Computed values

Compound  Symmetry  System  Theory  Remark  Result  observed
zircon-type HfSiO₄  -  Si-site Al (Al_Si), charge +1, spin 1, about C2 symmetry, nucleus: Si with 4 O at 1.62 to 1.63 Å, 3.27 Å from the atom with the most spin, mean of 2 alike  DFT-HSE06  a lower, rearranged state exists  site spin magnetisation (Voronoi-cell integration) -0.002 electrons; atomic p spin population ρp (PAW sphere) -0.001 electrons  -
Cu self-diffusion along the Σ5 (310)[001] symmetric tilt boundary in fcc Cu  -  -  DFT-PBEsol  the same calculation in r2SCAN missed its lab check  vacancy formation energy of Cu 0.73 eV; SIA formation energy of Cu 0.30 eV  -
clean tungsten (110) surface  -  MoCl5 adsorbed on a full inhibitor layer of methanethiol (bound by MeSH → CH3S* + ½ H2; 8.1 per nm²), 1.48 nm² cell  transition-state theory on r²SCAN+rVV10  not checked against measurements; each molecule is taken to wait as the bound ion; the adsorbed precursor is ionized, so this holds only at about one per cell; with estimated vibrations  activation energy for molecular desorption from the Arrhenius equation at 400 °C 2.32 eV; log10(A_des / s⁻¹) for molecular desorption at 400 °C 16.8; log10 k_des (k_des in s⁻¹) for desorption of the intact molecule at 250 °C -5.6; log10 k_des (k_des in s⁻¹) for desorption of the intact molecule at 400 °C -0.6; log10 k_des (k_des in s⁻¹) for desorption of the intact molecule at 550 °C 2.6  -
Ir₄MgBa₂Ge₄  Cmcm  r2SCAN structure, axes b < a < c  PBEsol + Boltzmann transport with a constant mean free path  not checked against measurements  Δρ⊥/ρ0 (orbital, averaged over three axes, Bλ = 100 T·nm) 3.6 %; Δρ⊥/ρ0 (orbital, averaged over three axes, Bλ = 1000 T·nm) 99 %; longitudinal Lorentz-force magnetoresistance Δρ/ρ0 (three-axis mean, B × mean free path = 100 T nm) 2.1 %; longitudinal Lorentz-force magnetoresistance Δρ/ρ0 (three-axis mean, B × mean free path = 1000 T nm) 34 %  -
otherwise clean Si(001)-2×1, with one As atom just under the site  -  reaction H* + H* → H2(g) (recombinative desorption) at the two atoms of one dimer (Si-H and Si-H), 2.36 nm² cell  RPBE//r²SCAN+rVV10  r2SCAN+rVV10 missed its lab check on barriers  activation barrier 2.47 eV; reverse barrier from the adsorbed products 0.75 eV  -
monoclinic HfO₂(-111) hydroxylated to 2.3 bridged and 2.3 terminal OH groups/nm²  -  surface O atom (bonded to Hf, and to Si of the adsorbate; accepting an H bond from O; level with the adsorbate-free surface's top heavy atom) beside the adsorbed product of the step O-H* + Si(nPr)Cl3 → O-Si(nPr)Cl2* + HCl, coverage 0.76 per nm²  r²SCAN+rVV10  the product may have lower forms  length of the O–Hf bond 2.05 Å; bond length between surface O and adsorbate Si 1.64 Å; H···A contact length of the accepted hydrogen bond (D = O) 1.87 Å  -
Mo adatom on free-standing single-layer hexagonal BN with a four-atom vacancy (one N plus its three nearest neighbours) whose 6 rim atoms are singly H-terminated  -  where it lands, in a periodic sheet of 74 atoms  HSE06+rVV10 on r²SCAN+rVV10 geometries  -  highest occupied eigenvalue aligned to the electrostatic vacuum potential on the atom's side -4.81 eV; LUMO energy relative to the vacuum level on the atom's side -2.14 eV  -
gaseous Hf(NH2)3  -  name: triamidohafnium  ωB97M-V//ωB97X-D3(BJ)  -  Hf-centred 6s character of the orbital holding the additional electron in the structurally relaxed anion 42 %; Hf-centred 5d character of the orbital holding the additional electron in the structurally relaxed anion 38 %; weight of the relaxed anion's excess-electron orbital outside the span of the occupied free-atom shells 13 %; excess-electron orbital RMS radius (optimised anion) 2.6 Å  -
Al/Ni-terminated NiAl(110) with one Al atom 2.1 Å below the surface replaced by Mo  -  -  r²SCAN+rVV10 on rescaled rev-vdW-DF2 geometries  the same calculation in rev-vdW-DF2 missed its lab check on pure metals  E_sub (Mo replacing Al, solid Mo and Al as references) 2.11 eV; segregation energy ΔE_seg referenced to a like site 4.2 Å beneath the surface (negative values favour this site) -0.42 eV  -
diamond cubic Si  Fd-3m  Nb on Si's site, net spin 0 μB at charge +1 and 1 μB at charge 0  DD-r²SCAN  -  trap level Et − Ev (+/0) 0.32 eV; trap depth Ec − Et (+/0) 0.82 eV  Si (Fd-3m): defect level below the conduction band = 0.62 eV (for Nb, donor, Nb implanted, junction space-charge techniques)
amorphous In-Ga-Zn-O (In:Ga:Zn = 3:1:2)  -  O atom (bonded to 1 In, 1 Ga and 2 Zn at 1.97 to 2.17 Å), defect-free, quenched sample 2  r²SCAN with semicore states  such values missed their lab check; a learned potential made the glass  ¹⁷O NMR quadrupolar coupling parameter C_Q -2.96 MHz  -
amorphous InGaZnO4 of low density (4.75 g/cm³)  -  O atom (bonded to 2 In and 1 Ga; 3.16 Å from the defect) at an O vacancy (charge +2; the missing O was bonded to 3 In and 1 Ga; nearest metals In at 2.0 Å, Ga at 2.2 Å, In at 2.4 Å, In at 2.8 Å and Zn at 3.5 Å)  DFT-r2SCAN  such values missed their lab check; a learned potential made the glass  ¹⁷O NMR quadrupolar coupling parameter C_Q 4.47 MHz; quadrupole asymmetry parameter η 0.53  -